Calculated properties

We ran r2SCAN on the tantalum germanide TaGe [Immm, orthorhombic] and found that its V<sub>zz</sub>(Ta) is -12.3 ×10²¹ V/m², its quadrupole asymmetry parameter for tantalum is 0.65, its Ta quadrupolar coupling magnitude is 940 MHz, its frequency of the uppermost Ta NQR line is 192 MHz, its V<sub>zz</sub>(Ge) is 8.36 ×10²¹ V/m² and its quadrupole asymmetry parameter for germanium is 0.96.